compound	symmetry	theory	largest long-lived d-shell local moment in the paramagnetic state [Bohr magnetons]	largest instantaneous d-shell magnetic moment [Bohr magnetons]	quasiparticle mass enhancement
Zr2Ti	#139	PBEsol+DMFT	0.119	1.638	1.046